First-principles data

formula	case	method	remark	result
porous organosilica glass (SiCOH) with Me/Si = 2/3 (simulation cell: Si₂₇C₁₈O₄₅H₅₄)	one He atom	r2SCAN+rVV10	not checked against measurements; the glass is a bond-switching model; in some cells the top is approximate, as no saddle converged	activation energy for permeation, from the gas phase to the top of the easiest path through the glass (median of 5 cells) -0.01 eV; ZPVE-corrected permeation energy barrier (top of the easiest percolation path through the glass, free gas taken as zero, median over 5 cells) 0.00 eV; median Ea for diffusion (highest transition state on the easiest route through the glass vs. the most stable site, n = 5 cells) 0.02 eV; migration energy Em including zero-point energy (highest point of the easiest path across the glass, relative to the most stable site, 5-cell median) 0.01 eV
non-crystalline SiO₂	one NH3 molecule, at one cell's bottleneck, in a ring of 9 Si and 9 O atoms, centred 2.48 Å from the nearest atom of the undisturbed glass, closest contact H to O 2.27 Å	rev-vdW-DF2 on r2SCAN+rVV10 geometries	not checked against measurements; a learned potential made the glass	ETS − E_gas for permeation (TS: highest point of the easiest path through the glass, gas: free-gas reference state) 0.06 eV; diffusion barrier (highest point on the lowest-barrier path through the glass, relative to the lowest-energy site) 0.90 eV